Computed values

[PBEsol] Sc3Pt2Sn3 (space group P-62m): E_form = -0.96 eV/atom
[PBEsol] ordered Na0.5K0.5F (space group R-3m): E_form = -2.68 eV/atom